According to PET-MAD corrected by r²SCAN, by classical dynamics, monoclinic silver(I) telluride (element: Ag, temperature: 600, vacancies: 0) has a log₁₀ D*_Ag (600 K, perfect crystal, MD with DFT-corrected potential, value or upper limit) of -4.70 cm²/s and an Ea for Ag diffusion (perfect lattice, DFT-corrected MLIP-MD) of 0.14 eV.